We ran LAK on r2SCAN geometries on the O atom (of those within 4 Å) whose 1s level changes most at an O vacancy holding one H (charge -1; with two electrons trapped on metals) in low-density a-InGaZnO₄ (ρ = 4.75 g/cm³) (remark: such values missed their lab check; a learned potential made the glass; some sites may ionize in a larger cell; some sites aren't minima in HSE06; some sites include a lasting rearrangement of the glass; most sites are probably less stable than at charge +1) and found that its size of the quadrupole coupling C_Q of ¹⁷O (mean over the 6 sites where it's bonded to 1 In, 1 Ga and 1 Zn) is 4.59 MHz.

We ran ωB97M-V//ωB97X-D3(BJ) on gaseous allyl (name: allyl radical) and found that its cation relaxation energy (E_relaxed − E_neutral geometry) is -0.06 eV and its energy of the relaxed anion relative to the anion at the neutral geometry is -0.06 eV.